DFT results

| Compound | Case | Method | Remark | Fermi-level-independent charge state in the band gap of amorphous In3GaZn2O8 [e] |
|---|---|---|---|---|
| missing O atom near the interface of amorphous HfO2 with amorphous In3GaZn2O8 | distance to interface 1 = 3.3 Å, in a-HfO2, Hf coordination number 4 | TASK | one site in one model; shallow levels aren't counted; a nearby site is lower; a lower state of another sort isn't counted; includes a wider rearrangement of the stack; a lower structure may be missing | 2 |
| H_i near the a-Al2O3/a-In3GaZn2O8 interface | amorphous In3GaZn2O8 layer, 0.5 Å away from interface 1, bonded to 1 oxygen when the charge is +1, and to 1 indium and 1 zinc when it is -1 | HSE06 | one site in one model; shallow levels aren't counted; its depth differs with its charge | 1 |